compound  symmetry  case  method  displacement of Ta from the lattice site [Å]
wurtzite AlN  P63mc, no. 186  Ta on the Al site, charge state +2  r²SCAN  0.07